DFT results

compound & space group & method & remark & result \\
\hline
Sc$_2$InAl$_3$Mg$_3$O$_{12}$ & Cm & DFT-r2SCAN & - & volumetric mass density 3.994 g/cm^3; ⟨d$_{NN}$⟩ 1.930 Å; a-axis lattice constant 5.639 Å; unit-cell edge length b 9.768 Å; unit-cell parameter c 8.522 Å; lattice parameter β (conventional cell) 102.7 ° \\
Ga2AlInO6 & R3 & DFT-r2SCAN & - & volumetric mass density 6.231 g/cm^3; ⟨d$_{NN}$⟩ 1.930 Å; a-axis lattice constant 5.061 Å; unit-cell parameter c 13.59 Å; mean Al–neighbor distance (6 nearest neighbors) 1.929 Å; mean In–neighbor distance (6 nearest neighbors) 2.180 Å \\
ruthenium cobalt iridium silicide RuCo$_2$IrSi$_8$ & Cmmm & DFT-PBEsol & - & volumetric mass density 6.434 g/cm^3; ⟨d$_{NN}$⟩ 2.322 Å; a-axis lattice constant 7.547 Å; unit-cell edge length b 11.53 Å; unit-cell parameter c 3.771 Å; mean Co–neighbor distance (8 nearest neighbors) 2.298 Å \\
In2Sn2O6IBr & Fmmm & DFT-PBEsol & - & volumetric mass density 6.489 g/cm^3; ⟨d$_{NN}$⟩ 2.144 Å; a-axis lattice constant 7.333 Å; unit-cell edge length b 8.136 Å; unit-cell parameter c 13.21 Å; mean Br–neighbor distance (4 nearest neighbors) 2.738 Å \\
potassium aluminum telluride KAlTe$_2$ & I4/mcm & DFT-PBEsol & - & volumetric mass density 4.274 g/cm^3; ⟨d$_{NN}$⟩ 2.852 Å; a-axis lattice constant 8.505 Å; unit-cell parameter c 6.902 Å; mean Al–neighbor distance (4 nearest neighbors) 2.653 Å \\
In$_2$AlGaP$_2$As$_2$ & C2 & DFT-PBEsol & - & volumetric mass density 4.658 g/cm^3; ⟨d$_{NN}$⟩ 2.444 Å; mean Ga–neighbor distance (4 nearest neighbors) 2.428 Å; mean Al–neighbor distance (4 nearest neighbors) 2.432 Å \\
HfTiSSe$_3$ & C2/m & r2SCAN+D3(BJ) & - & volumetric mass density 5.997 g/cm^3; ⟨d$_{NN}$⟩ 2.563 Å; a-axis lattice constant 25.01 Å; unit-cell edge length b 3.618 Å; unit-cell parameter c 6.258 Å; lattice parameter β (conventional cell) 104.4 ° \\
Mg$_2$SeS & P4/mmm & DFT-PBE & - & volumetric mass density 3.415 g/cm^3; ⟨d$_{NN}$⟩ 2.685 Å; mean S–neighbor distance (6 nearest neighbors) 2.687 Å; mean Se–neighbor distance (6 nearest neighbors) 2.687 Å \\
Sc$_4$C$_3$N & Pm$\bar{3}$m & DFT-PBEsol & - & volumetric mass density 3.930 g/cm^3; ⟨d$_{NN}$⟩ 2.298 Å; a-axis lattice constant 4.597 Å; mean N–neighbor distance (6 nearest neighbors) 2.298 Å; mean C–neighbor distance (6 nearest neighbors) 2.298 Å \\
Tl$_3$NSe$_2$S & Cm & DFT-PBE & - & volumetric mass density 7.064 g/cm^3; ⟨d$_{NN}$⟩ 2.356 Å; a-axis lattice constant 7.680 Å; unit-cell edge length b 9.689 Å; unit-cell parameter c 6.013 Å; lattice parameter β (conventional cell) 120.8 ° \\
Sb$_2$ScFeO$_6$ & R3m & DFT-PBEsol & not the ground state & volumetric mass density 5.305 g/cm^3; ⟨d$_{NN}$⟩ 1.977 Å; a-axis lattice constant 5.720 Å; unit-cell parameter c 14.59 Å; mean Sb–neighbor distance (6 nearest neighbors) 2.528 Å \\
BiSb3Te6 & Pm & PBE+D3(BJ) & - & volumetric mass density 6.833 g/cm^3; ⟨d$_{NN}$⟩ 3.023 Å; a-axis lattice constant 7.446 Å; unit-cell edge length b 4.286 Å; unit-cell parameter c 10.47 Å; lattice parameter β (conventional cell) 103.1 ° \\
Pb$_3$Sn$_2$Se$_4$S & Cm & DFT-r2SCAN & - & volumetric mass density 7.068 g/cm^3; ⟨d$_{NN}$⟩ 2.898 Å; a-axis lattice constant 14.22 Å; unit-cell edge length b 4.290 Å; unit-cell parameter c 10.69 Å; lattice parameter β (conventional cell) 119.6 ° \\
cerium hafnium oxide CeHf$_3$O$_8$ & Pm$\bar{3}$m & DFT-PBE & - & volumetric mass density 9.653 g/cm^3; ⟨d$_{NN}$⟩ 2.225 Å; a-axis lattice constant 5.171 Å; mean Ce–neighbor distance (8 nearest neighbors) 2.306 Å; mean Hf–neighbor distance (8 nearest neighbors) 2.217 Å \\
Ba$_2$Sr$_4$PbSnO$_2$ & P$\bar{4}$m2 & DFT (LDA) & - & volumetric mass density 5.934 g/cm^3; ⟨d$_{NN}$⟩ 2.782 Å; a-axis lattice constant 5.208 Å; unit-cell parameter c 10.14 Å; mean Sr–neighbor distance (2 nearest neighbors) 2.570 Å; mean Ba–neighbor distance (2 nearest neighbors) 2.604 Å \\
barium strontium gold oxide BaSrAu$_4$O$_8$ & I$\bar{4}$ & DFT-PBE & - & volumetric mass density 8.867 g/cm^3; ⟨d$_{NN}$⟩ 2.125 Å; a-axis lattice constant 6.435 Å; unit-cell parameter c 10.32 Å; mean Ba–neighbor distance (8 nearest neighbors) 2.781 Å; mean Sr–neighbor distance (8 nearest neighbors) 2.681 Å \\